At the r²SCAN+U level, Ge2VO6 (P4_2/mnm, tetragonal) (temperature: 300) shows a four-phonon contribution to the total scattering rate of heat-carrying phonons at room temperature (BTE, r2SCAN+U) of 2.7 %, a mean free path at which the normalized cumulative κph reaches 0.5 at room temperature in r²SCAN+U BTE calculations of 68.7 nm and a Δκ_lat/κ_lat on full isotopic enrichment of every element (r2SCAN+U, 300 K) of 3.7 %. According to r²SCAN+U, PtFeKO4 (P2/m, monoclinic) (temperature: 300) has a four-phonon contribution to the total scattering rate of heat-carrying phonons at room temperature (BTE, r2SCAN+U) of 9.0 % and a mean free path at which the normalized cumulative κph reaches 0.5 at room temperature in r²SCAN+U BTE calculations of 33.2 nm.